Crystal	Space group	Theory	Result
K₂NaP	R3m	DFT (r2SCAN)	total magnetic moment per atom 0.00 Bohr magnetons per atom
(010) TaAu₂ surface	Cmcm	r2SCAN+rVV10	work function φ 4.82 eV